According to r2SCAN+U, CuFeInO4 (Cm, monoclinic) has an enthalpy of formation of -1.45 eV atom⁻¹.

At the r2SCAN+rVV10 level, orthorhombic LaScO3 shows an enthalpy of formation of -3.90 eV atom⁻¹.

According to r2SCAN+rVV10, TlI (I4/mmm, tetragonal) has an enthalpy of formation of -0.45 eV atom⁻¹. Experimentally, TlI (Cmcm) has a formation enthalpy of -124 kJ/mol.

At the r2SCAN meta-GGA level, Rb2AlBO4 (F-43m, cubic) shows an enthalpy of formation of -2.52 eV atom⁻¹.

At the r2SCAN+rVV10 level, SnP2O6 (C2, monoclinic) shows an enthalpy of formation of -2.15 eV atom⁻¹.

At the r2SCAN+rVV10 level, CrMoO4(P2O7) (P21/m, monoclinic) shows an enthalpy of formation of -2.04 eV atom⁻¹.

At the r2SCAN meta-GGA level, Mg7O6(OH)2 (P-3m1) shows an enthalpy of formation of -2.64 eV atom⁻¹.

According to r2SCAN meta-GGA, La2SeS2 (Pnma) has an enthalpy of formation of -2.47 eV atom⁻¹.

At the r2SCAN meta-GGA level, Pd2In3Sn (P-4m2, tetragonal) shows an enthalpy of formation of -0.46 eV atom⁻¹.

At the r2SCAN meta-GGA level, Mg2B2O5 (P-1) shows an enthalpy of formation of -2.85 eV atom⁻¹.

According to vdW-DF-cx, matlockite-type BaClF (P4/nmm) has an enthalpy of formation of -3.46 eV atom⁻¹.

At the r2SCAN meta-GGA level, HfAs2 (Pnma, orthorhombic) shows an enthalpy of formation of -0.84 eV atom⁻¹.